Simulation summary

With r²SCAN+rVV10, we obtain for In12SeS3 (R-3m) (remark: doubtful: it includes the strain energy of another functional's geometry) a mixing energy relative to In₃Se and In₃S in the R3̄m structure of 2.418 meV/atom.